DFT results

| Compound | Symmetry | Case | Functional | Remark | Result |
|---|---|---|---|---|---|
| hydroxylated α-Al2O3(0001), with 5.1 terminal OH and 5.1 bridging OH per nm² | - | surface O atom (bonded to H and Al, and to Si of the adsorbate; donating an H bond to O; 0.1 Å below the adsorbate-free surface's top heavy atom) beside reacted SiMe3Cl (split into C3H9Si (on O) and Cl (on Al)), coverage 0.73 per nm² | PBEsol ΔSCF on r2SCAN+rVV10 geometries | its lab check passed, but had no case like this; other products may be lower | BE(O 1s) relative to E_vac of the surface prior to adsorption (single-line experimental calibration) 539.17 eV; O 1s binding energy shift relative to the substrate peak 2.66 eV |
| bare diamond(100), with symmetric dimers (2×1) | - | C atom (bonded to H and 2 C, and to C of the surface) of intact adsorbed acetylacetone (enol), adsorption density 0.99 nm⁻² | PBEsol ΔSCF on r2SCAN+rVV10 geometries | not checked against measurements; at best metastable, as a reacted form is lower | C 1s core-electron binding energy shift (ΔCEBE) from the C whose bonded neighbours are H and 2 C in gas-phase H(acac) 0.11 eV |
| hydroxylated wurtzite ZnO(10-10) with 3.0 terminal OH, 3.0 bridging OH and 3.0 H2O per nm² | - | reaction O-H* + Ti(OiPr)4 → O-Ti(OiPr)3* + iPrOH (first ligand exchange), 1.34 nm² surface cell | r2SCAN+rVV10 | this method missed its lab check on barriers; crowded by its periodic images | surface reaction barrier from the adsorbed reactant, E_act 0.23 eV; TS energy vs. separated reactants -1.41 eV |
| Si-doped zinc-blende ZnO (2.08% of cation sites) with 2.08% compensating cation vacancies | - | no applied stress, one SQS realization with cell contents Zn46SiO48 | r2SCAN+rVV10 | - | Q_Bader(Zn), mean 1.28 e; Q_Bader(Si), mean 3.29 e; Q_Bader(O), mean -1.30 e |
| indium(III) phosphide (InP) | - | tantalum dopant on an indium site (Ta_In), total magnetic moment 1 μB for q = +1 and 2 μB for q = 0 | DFT-r2SCAN | from an extrapolated curve; such barriers missed their lab check, and real ones can be far lower | classical thermal barrier for hole capture from the 1D configuration-coordinate model, starting charge state 0 0.94 eV |
| hexagonal titanium diboride (TiB2) | No. 191 | AlB2-type phase, stretched in the [2-1-10] direction under uniaxial stress conditions | DFT-r2SCAN | - | stored elastic energy at 15% elongation 292.8 meV atom⁻¹; stored elastic energy at 17.5% elongation 378.4 meV atom⁻¹ |
| Sc-doped InAs (F-43m, 5.6×10²⁰ cm⁻³, 3.12% of In sites substituted) | - | neutral dopants in a periodic supercell, lattice constants fixed at the undoped r2SCAN+rVV10 values, without SOC | HSE06 on r2SCAN geometries | this method missed its lab check | calculated ΔEg on doping (host-like band edges) 0.167 eV |
| fluorine interstitial close to the amorphous HfO2/amorphous In3GaZn2O8 interface | - | amorphous HfO2 layer, 0.6 Å away from interface 2, bonded to 1 hafnium atom(s) when the charge is +1 and 2 when it is -1 | DFT-HSE06 | one site in one model; shallow levels aren't counted; includes a wider rearrangement of the stack | energetically favored charge state with the Fermi level at the top of the valence band of amorphous In3GaZn2O8 1 e; equilibrium charge state at EF = EC in a-In3GaZn2O8 -1 e |
| the gas-phase protolysis Mo(OH)3Cl2 + H2O → Mo(OH)4Cl + HCl | - | - | transition-state theory with Eckart tunneling on PBE0-D3(BJ)//ωB97X-D3(BJ) | the same calculation in ωB97M-V missed its lab check on rates | base-10 logarithm of the limiting high-pressure rate constant k∞ in cm³ molecule⁻¹ s⁻¹ at 100 °C -16.3; base-10 logarithm of the limiting high-pressure rate constant k∞ in cm³ molecule⁻¹ s⁻¹ at 200 °C -15.8; base-10 logarithm of the limiting high-pressure rate constant k∞ in cm³ molecule⁻¹ s⁻¹ at 300 °C -15.4; base-10 logarithm of the limiting high-pressure rate constant k∞ in cm³ molecule⁻¹ s⁻¹ at 400 °C -15.1 |
| 4H-carborundum | No. 186 | arsenic dopant on a silicon site adjacent to a chlorine dopant on a carbon site (As_Si–Cl_C), 4H polytype, charge -1, spin 1/2, on the hexagonal site of C and the hexagonal site of Si, about C1 symmetry, nucleus: As with 3 C at 1.91 Å and 3 Si at 2.52 to 2.53 Å, part of the defect, 4.18 Å from the atom with the most spin | r2SCAN on HSE06 geometries | the isotropic part lacks core polarization; in a test radical the isotropic part was over 25% off the all-electron value | ⁷⁵As isotropic hyperfine coupling constant a_iso -1.00 MHz; axial component T of the As-75 hyperfine tensor (A∥ = a_iso + 2T) -0.03 MHz |
| amorphous In-Ga-Zn oxide (In:Ga:Zn = 2:3:1) | - | Ga atom (neighbours O at 1.88, 1.90 and 1.90 Å; H at 1.53 Å; nearest metal Ga at 3.06 Å; 1.53 Å from the defect) at interstitial H (charge -1; as H on metal; nearest metals Ga at 1.5 Å, Ga at 2.4 Å, Ga at 2.8 Å, Ga at 3.1 Å and Ga at 3.3 Å) | HSE06 on r2SCAN geometries | such values missed their lab check; a learned potential made the glass; usually not the lowest form at this charge; includes a lasting rearrangement of the glass | ⁷¹Ga quadrupolar coupling constant C_Q -36.4 MHz; EFG tensor asymmetry 0.42 |
| amorphous Ga-Zn oxide (Ga:Zn = 1:5) | - | O atom (bonded to 4 Zn at 1.94 to 1.97 Å), defect-free, quenched sample 7 | LAK on r2SCAN geometries | such values missed their lab check; a learned potential made the glass | NQCC C_Q for ¹⁷O 1.57 MHz |